Computed values

PET-MAD-S 1.6 (machine-learned potential) gives CdHg6S7 (R3m) a lowest optical phonon at the zone centre (negative if imaginary) of 13.55 cm⁻¹.